{"compound": "RuBe₂", "space_group": "P6₃/mmc, #194", "system": "(10-10) facet, film thickness 11.2 Å", "method": "LDA", "density of states within about 0.2 eV of the Fermi energy [states/eV per atom]": 0.712}
{"compound": "PtCuSb", "space_group": "F-43m, #216", "system": "(110) facet, film thickness 8.6 Å", "method": "PBEsol", "density of states within about 0.2 eV of the Fermi energy [states/eV per atom]": 0.508}
{"compound": "RuTiP", "space_group": "P-62m, #189", "system": "(10-10) facet, film thickness 21.5 Å", "method": "PBEsol", "density of states within about 0.2 eV of the Fermi energy [states/eV per atom]": 0.764}
{"compound": "Ru4CuAl5", "system": "(110) film, about 9 Å thick ({310} on the underlying cubic axes), with Ni for the outermost Ru", "method": "r2SCAN", "density of states within about 0.2 eV of the Fermi energy [states/eV per atom]": 0.439}
{"compound": "CdPt₂Ca₂", "space_group": "Immm, #71", "method": "PBEsol", "density of states within about 0.2 eV of the Fermi energy [states/eV per atom]": 0.412}
{"compound": "Sr2AlO4", "space_group": "I4/mmm", "method": "PBEsol", "density of states within about 0.2 eV of the Fermi energy [states/eV per atom]": 1.050}
{"compound": "AlInZr₂", "space_group": "I-4m2, #119", "system": "(100) facet, film thickness 10.4 Å", "method": "HSE06", "density of states within about 0.2 eV of the Fermi energy [states/eV per atom]": 0.595}
{"compound": "WAl", "system": "(001) film, about 11 Å thick, with Si for the outermost Al", "method": "LDA", "remark": "doubtful", "density of states within about 0.2 eV of the Fermi energy [states/eV per atom]": 0.556}